First-principles data

[DFT-HSE06] Ni6AuAg3In2 (P3m1): density of states within about 0.4 eV of the Fermi energy = 0.485 states/eV per atom
[DFT-HSE06] ordered GaP0.4Sb0.6 (Imm2): volume = 25.2 Å^3/atom
[DD-r2SCANH] Mg6NiO8 (Fm-3m), neutral Li at an interstitial site, 60-atom supercell: calculated max. energy gap near EF = 3.360 eV, calculated E_gap (HOMO-LUMO) = 3.360 eV, net spin magnetisation per cell = 1 Bohr magnetons, maximum local spin moment = 1.034 Bohr magnetons
[DFT-r2SCAN] MgLa2Ir3Ge4 (P-4m2), Cd substitutional on Mg, 1 out of 4: lattice constant a = 4.336 Å, c = 10.37 Å, average nearest-neighbor distance at the 4-coordinate dopant site = 2.653 Å, per-atom volume change ΔV/V0 = 0.207 %